Computed values

A Pb$_\text{Sn}$ center in monoclinic niobium tin sulfide (NbSn$_2$S$_6$) in C2/m, no. 12 (1 in every 12 substituted) was studied in r2SCAN+D3(BJ) (remark: doubtful: the cells may differ in a second way, such as a distortion that only some of them made, so their differences needn't come from the stated change), where its density of states within about 0.4 eV of the Fermi energy equals 0.236 states/eV per atom.